{"compound": "amorphous InGaZnO4 with 6.9 OH per nm²", "system": "surface Ga atom (bonded to 3 O, and to C of the adsorbate; 2.2 Å below the adsorbate-free surface's top heavy atom) beside intact adsorbed CO, coverage 0.86 per nm²", "method": "r²SCAN ΔSCF on r²SCAN+rVV10 geometries", "remark": "its lab check passed, but had no case like this; one small patch, and a learned potential made the glass; the surface is metastable, as it has a lower form; at best metastable, as a reacted form is lower; a bond of the surface opens", "Ga 2p3/2 CLS relative to the substrate component [eV]": 0.31, "initial-state term of ΔE_B(Ga 2p3/2) relative to the substrate line [eV]": 0.42, "ΔBE_final(Ga 2p3/2) vs. substrate peak [eV]": -0.11}